crystal, space group, case, theory, result
Al₃WTi₂, Cmmm, -, PET-OMAD-S (machine-learned potential), heat of formation -0.3 eV/atom
InCuNi, F4̄3m, -, optB88-vdW, volume 17 Å^3/atom
NbCo4Al, F-43m, +1.5% uniaxial strain along [001], WC, density of electronic states g(E) within roughly 0.2 eV on either side of the Fermi level 1.249 states/eV per atom
Ga₂AsSb, Cm, +3% uniaxial strain parallel to [100], DFT (LDA), strain energy per atom 7.575 meV/atom; applied uniaxial stress (σ > 0 for tension) 3.243 GPa
Au₄ZrMg₂Ge, P4/mmm, -, DFT (PBEsol), density of electronic states g(E) within roughly 0.2 eV on either side of the Fermi level 0.406 states/eV per atom; Hill shear modulus 31.44 GPa; Hill-averaged Young's modulus 85.76 GPa; elastic modulus C11 151.3 GPa; elastic modulus C12 64.07 GPa; elastic modulus C13 93.46 GPa
CoRuVSi₃, R3m, pressurized to 12 GPa, DFT (PBEsol), density of electronic states g(E) within roughly 0.2 eV on either side of the Fermi level 0.690 states/eV per atom
YLaO₂Te, I4mm, -, DFT (r2SCAN), heat of formation -3.3 eV/atom
Au₃Pt₂, R3̄m, +2% (0001) biaxial strain, MACE-MPA-0 (machine-learned potential), lowest optical phonon frequency at Γ (imaginary shown as negative) 35.08 cm^-1